Computed values

compound; space group; functional; atomic volume [Å3/atom]
SiSn; Cm, no. 8; PET-MAD-S 1.6 (machine-learned potential); 26.9